Computed values

cubic ScPdZn2 (Fm-3m) | r2SCAN | unscreened free-carrier plasma energy ħω_p 5.30 eV | first (lowest) plasmon energy 12.76 eV | plasmonic quality factor −ε1/ε2 at 633 nm 0.56 | solar absorptance of an opaque sample 43 % | T_lum (film thickness 10 nm) 41 % | mean interband ε″ (800–2500 nm) 18
Ni6AgAl (P4/mmm) | r2SCAN | C11 243 GPa | C12 163 GPa | C13 158 GPa | C33 247 GPa | C44 111 GPa | C66 125 GPa
NiPtZnAl (P4mm) | r2SCAN | (ρλ)_max (worst transport axis) 12.0 ×10⁻¹⁶ Ω m²
monoclinic Ba2SrRe2N6 (C2/m) | r2SCAN | barium 5p occupation number per atom 6.0 | centroid of the occupied Ba 5p PDOS (E_VBM = 0) -11.88 eV | rhenium 5d occupation number per atom 4.6 | centroid of the occupied Re 5d PDOS (E_VBM = 0) -3.67 eV | nitrogen 2p occupation number per atom 4.2 | centroid of the occupied N 2p PDOS (E_VBM = 0) -2.07 eV
Ba2MnSi2O7Cl (P4bm) | r2SCAN+U | CBM effective mass 2.70 mₑ
monoclinic (NO)(SO3Cl) (P2_1/c) | r2SCAN+rVV10 | CBM effective mass 15.00 mₑ
monoclinic CuPS4 (C2/c) | HSE06 | calculated bandgap energy 1.71 eV
orthorhombic FrTmHgSe3 (Cmcm) | r2SCAN+rVV10 | ΔHf -1.43 eV per atom
monoclinic BaWO3(SeO3) (P2_1/c) | r2SCAN | C11 93.7 GPa | C12 46.0 GPa | C13 32.2 GPa | C22 122 GPa | C23 47.0 GPa | C33 82.2 GPa
Cs2PtI4 (I4/mmm) | r2SCAN+rVV10 | average atomic basin volume of cesium from Bader analysis 39.6 Å^3 | average atomic basin volume of platinum from Bader analysis 29.2 Å^3 | average atomic basin volume of iodine from Bader analysis 49.4 Å^3
CuSb2Xe4F20 (I-4) | r2SCAN+rVV10 | mh* along c 17 mₑ
tetragonal La2Pt4CuP3 (P-4m2) | r2SCAN | ⟨q_Bader⟩(La) 1.66 e | ⟨q_Bader⟩(Pt) -0.69 e | ⟨q_Bader⟩(Cu) 0.15 e | ⟨q_Bader⟩(P) -0.24 e
cubic Ti3ON3 (I-43m) | r2SCAN | C11 322 GPa | C12 102 GPa | C44 138 GPa
monoclinic C19H13N (C2/c) | r2SCAN+rVV10 | Vzz(N) -9.88 ×10²¹ V/m² | N quadrupolar asymmetry parameter ηQ 0.33 | magnitude of e²qQ/h at the N site 4.89 MHz | highest pure quadrupole resonance frequency of nitrogen 4.07 MHz
tetragonal C20H20AgF6N4Sb (I-4) | r2SCAN+rVV10 | ⟨q_Bader⟩(Ag) 0.61 e | ⟨q_Bader⟩(Sb) 3.39 e | ⟨q_Bader⟩(C) 0.19 e | ⟨q_Bader⟩(N) -1.31 e | ⟨q_Bader⟩(H) 0.09 e | ⟨q_Bader⟩(F) -0.73 e
monoclinic Tl3LaSm2S6 (C2/m) | r2SCAN+rVV10 | average atomic basin volume of thallium from Bader analysis 30.5 Å^3 | average atomic basin volume of lanthanum from Bader analysis 21.1 Å^3 | average atomic basin volume of samarium from Bader analysis 17.9 Å^3 | average atomic basin volume of sulfur from Bader analysis 30.3 Å^3